* GaAs, interstitial platinum atom, neutral, 1e20 defects/cm³: HSE06 (partly with r2SCAN force constants) + T-matrix and Boltzmann transport (remark: the same calculation in r2SCAN missed its lab check; rough, as an atom is too loosely held to be harmonic) average phonon-defect relaxation rate 1/τ at 0.5 THz, force-constant change only 0.13 ns⁻¹, average phonon-defect relaxation rate 1/τ at 1 THz, force-constant change only 5.4 ns⁻¹, average phonon-defect relaxation rate 1/τ at 1.5 THz, force-constant change only 150 ns⁻¹, average phonon-defect relaxation rate 1/τ at 2 THz, force-constant change only 64 ns⁻¹, average phonon-defect relaxation rate 1/τ at 3 THz, force-constant change only 87 ns⁻¹, average phonon-defect relaxation rate 1/τ at 4 THz, force-constant change only 51 ns⁻¹
* bilayer of H-WSeTe (Se-W-Te from the bottom) in AbA CbC stacking, sites lettered from the bottom, anions in capitals: rev-vdW-DF2 (remark: not checked against measurements) valence band maximum with respect to the top-surface vacuum level -4.286 eV, energy of the conduction band bottom with the top-side vacuum level set to zero -3.399 eV
* amorphous InGaZnO_x (In/Ga/Zn molar ratio 1/2/1), Zn atom (bonded to 4 O; 3.78 Å from the defect) at interstitial H (charge -1; as H on metal; nearest metals Ga at 1.6 Å, Ga at 1.8 Å, Ga at 2.8 Å, In at 3.0 Å and Ga at 3.2 Å): LAK on r2SCAN geometries (remark: such values missed their lab check; a learned potential made the glass; usually not the lowest form at this charge) zinc-67 quadrupolar coupling C_Q 25.4 MHz
* transition state in the aqueous oxidation of the Ge-Si bond of Ge(SiH3)2(OH)-SiH3 (a cluster model of SiGe) by peracetic acid with HF, 3 further explicit waters, etchant at 1 mol/L, its parts already together, one-step oxidation; at this point: Ge-O forms, Si-O forms, Ge-Si breaks, O-O breaks and H transfer: ωB97M-V/SMD//B3LYP-D4 bond order (Wiberg) of the Ge–Si linkage to the departing fragment 0.72, net atomic charge of the germanium centre from intrinsic atomic orbitals 0.23 e, leaving Si atom charge (IAO) 0.69 e, Wiberg bond index of the forming Ge–O bond 0.15
* HCOOH* to HCO* + OH* conversion on an acac-precovered Rh(211) surface (1.7 acac per nm²), 1.78 nm² cell, acac: acetylacetonate: r2SCAN+rVV10//rev-vdW-DF2 (remark: the same calculation in rev-vdW-DF2 missed its lab check on clean surfaces' barriers; any barrier to entering the layer is left out; the slab's lower magnetic state isn't used) apparent activation energy relative to the gas-phase reactant -0.68 eV
* α-Al2O3 (R-3c, no. 167), complex formed by yttrium replacing aluminum and zirconium replacing aluminum, charge +1, atom: Y with 9 O at 2.05 to 2.99 Å, part of the defect: PBEsol ΔSCF on r2SCAN geometries (remark: such values missed their lab check, which had only other elements) Y 3d core-level binding energy shift relative to substitutional Y on the Al site in charge state 0 0.48 eV
* decomposition of HfNF* to HfN* and F* on the Hf/N-terminated (100) surface of HfN: r2SCAN+rVV10//rev-vdW-DF2 (remark: this method puts whole depositions too far uphill) reaction energy relative to isolated adsorbed species, without coadsorbate interactions 0.47 eV
* Al(CH3)2Cl* → Al(CH3)Cl* + CH3* step on a mixed Al/Ni-terminated NiAl(110) slab carrying 3.2 co-adsorbed PF3 per nm², 0.94 nm² cell: harmonic transition-state theory on r2SCAN+rVV10//rev-vdW-DF2 (remark: the same calculation in rev-vdW-DF2 missed its lab check on clean surfaces' barriers; may be too fast, as any rise to the separated fragments isn't counted) log10 γ (reaction probability per gas-phase collision with the surface, no blocking by the layer, 300 °C) -0.1
* amorphous InGaZnO4 quenched at 270 K/ps, Zn atom (neighbours O at 1.80, 1.92 and 2.01 Å; nearest metal Ga at 3.08 Å; 2.19 Å from the defect) at an O vacancy with one H 3.7 Å away (charge 0; as H on metal; the missing O was bonded to 2 In and 1 Ga; the metals nearest to the vacant site are In at 2.0 Å, Zn at 2.2 Å, Zn at 2.6 Å, Zn at 2.7 Å and Ga at 2.9 Å): LAK on r2SCAN geometries (remark: a learned potential made the glass; it may ionize in a larger cell) s-like net spin within the atom's PAW radius -0.002 electrons, spin-up minus spin-down p occupancy of the atom's PAW sphere 0.003 electrons, spin-up minus spin-down d occupation in the atom's PAW sphere 0.009 electrons
* β-Si3N4 (P63/m), interstitial Ir, charge -2, spin 1/2, about C3h symmetry, nucleus: Si with 4 N at 1.73 to 1.75 Å, 3.09 Å from the atom with the most spin, mean of 6 alike: PBEsol on HSE06 geometries (remark: this charge is never the stable one; the isotropic part lacks core polarization) ²⁹Si isotropic hyperfine coupling constant 1.69 MHz, anisotropic part b of the silicon-29 hyperfine interaction (where A∥ = a + 2b) -0.40 MHz
* interstitial H near the interface of amorphous Al2O3 on SnO(001), 0.0 Å into the SnO from interface 1, bonded to 1 O at charge +1, bonded to 1 Sn at charge -1: r2SCAN+rVV10 (remark: one site in one model; includes a wider rearrangement of the stack; the H stays a proton, with its electrons on the stack's own atoms; its depth differs with its charge; the same calculation in HSE06 missed its lab check) U_eff (q = 0) -2.08 eV
* C (Fd-3m, no. 227), cadmium on a lattice site, charge 0, spin 1, about C3v symmetry, nucleus: C with 4 C at 1.48 to 1.56 Å, 1.48 Å from the atom with the most spin, mean of 3 alike: DFT-HSE06 smallest-magnitude principal value of the ¹³C hyperfine tensor -7.88 MHz, middle principal component of the carbon-13 HFC tensor (ordered by magnitude) -9.51 MHz, principal ¹³C hyperfine coupling constant of largest magnitude -10.1 MHz, core polarisation term of the ¹³C isotropic HFCC 0.71 MHz